Compound, Symmetry, System, Functional, Computed energy gap [eV]
LuZrTi₂P₂, I4mm, (001)-plane biaxial strain: +1.5%, LDA, 0.0